Computed values

surface reaction CH3CH2I_ads → C2H5_ads + I_ads on Ru(0001) with 9.8 × 10¹⁴ cm⁻² of preadsorbed O, 1.02 nm² of surface per periodic cell; RPBE//rev-vdW-DF2 (remark: the layer rearranges into a higher form than its reference, and a lower one may exist; a structure isn't fully relaxed); E_TS − E(separately adsorbed products) 0.85 eV